DFT results

Nb2CrB2 (P4/mbm), neutral Cr vacancy, relative to the pure elements, supercell of 30 atoms
functional: PET-OMat-S (machine-learned potential)
defect formation enthalpy ΔH_f: 2.0 eV

ordered In0.5Ga0.5As (P1), neutral antisite In on the Ga sublattice (site 1 of 3), relative to the pure elements, supercell of 24 atoms
functional: PBE+D3(BJ)
remark: doubtful: it includes the strain energy of another functional's geometry
defect formation enthalpy ΔH_f: 0.4 eV

WMo3STe7 (Pm), neutral Mo vacancy (site 2 of 3), 48-atom cell, from the pure elements
functional: r2SCAN
remark: doubtful: it includes the strain energy of another functional's geometry
defect formation enthalpy ΔH_f: 2.3 eV

ScCu2AlO4 (P2/m), neutral Cu-on-Sc antisite, 32-atom cell, from the pure elements
functional: PET-OMat-S+D3(BJ) (machine-learned potential)
defect formation enthalpy ΔH_f: 7.3 eV

rutile ZnF2 (P42/mnm), neutral F vacancy, 24-atom cell, F-rich
functional: PBE
defect formation enthalpy ΔH_f: 5.0 eV

ordered Ga1.5Al0.5O3 (Cm), neutral Ga vacancy (site 1 of 3), relative to the pure elements, supercell of 30 atoms
functional: PBE
defect formation enthalpy ΔH_f: 9.0 eV

WMoS3Se (P3m1), neutral antisite Se on the S sublattice (site 3 of 3), relative to the pure elements, supercell of 24 atoms
functional: rev-vdW-DF2
remark: doubtful: it includes the strain energy of another functional's geometry
defect formation enthalpy ΔH_f: 0.7 eV

Na5LiF6 (P-3m1), neutral Li self-interstitial, relative to the pure elements, supercell of 36 atoms
functional: PBE
defect formation enthalpy ΔH_f: 1.9 eV

SrAuSi3 (I4mm), neutral Sr vacancy, 25-atom cell, from the pure elements
functional: PBEsol
remark: doubtful: it includes the strain energy of another functional's geometry
defect formation enthalpy ΔH_f: 3.3 eV

RbTlTe (Pnma), neutral Tl self-interstitial, relative to the pure elements, supercell of 24 atoms
functional: r2SCAN
defect formation enthalpy ΔH_f: 1.3 eV

WMoSe2S2 (P-6m2), neutral antisite Se on the W sublattice, relative to the pure elements, supercell of 24 atoms
functional: LDA
remark: doubtful: it includes the strain energy of another functional's geometry
defect formation enthalpy ΔH_f: 5.4 eV

Cd3SSe2 (P-3m1), neutral S vacancy, 24-atom cell, from the pure elements
functional: PET-MAD-S 1.6 (machine-learned potential)
defect formation enthalpy ΔH_f: 2.7 eV